Cu₂HgSiS₄ (#121) | hybrid DFT (HSE06) | energy of formation -0.53 eV/atom